First-principles data

crystal & symmetry & system & functional & remark & net spin on all the C atoms [electrons] & net spin on all the F atoms [electrons] & net spin on all the Si atoms [electrons] & net spin on all the V atoms [electrons] \\
\hline
4H-silicon carbide & P6$_{3}$mc, No. 186 & interstitial F atom paired with a vanadium-on-Si substitution, 4H polytype, charge -1, spin 1/2, on the hexagonal site of Si, about Cs symmetry & DD-PBE0 on HSE06 geometries & a mean over unlike nuclei or directions & -0.07 & 0.01 & 0.07 & 0.99 \\